Q: What does r²SCAN+rVV10 with independent particles and r²SCAN+rVV10's gap, at 2000 nm give for Ba₂BiBr (R-3m) (gap: own, wavelength: 2000, thickness: 500)?
A: The refractive index at 2000 nm (for photon energies below the direct gap) is 2.81 and the optical birefringence at λ = 2000 nm (provided ħω is below the direct bandgap) is 0.052.